Computed values

Task: estimate the r2SCAN result for B2 ErZn.
Answer: Drude plasma frequency 4.68 eV, rms Fermi velocity ⟨v_F²⟩^(1/2) 4.60 ×10⁵ m/s and ρ·λ 11.1 ×10⁻¹⁶ Ω m²

Q: What does r2SCAN give for monoclinic CoRuS$_{4}$ in P2$_{1}$/c?
A: The Drude plasma frequency is 1.62 eV, the rms Fermi velocity ⟨v_F²⟩^(1/2) is 2.82 ×10⁵ m/s, the ρ·λ is 55.4 ×10⁻¹⁶ Ω m², the lowest free-carrier plasma energy is 1.43 eV, the highest plasma frequency ω$_{p}$ in any direction is 1.81 eV and the product of resistivity and electron mean free path along the most favourable axis is 47.5 ×10⁻¹⁶ Ω m².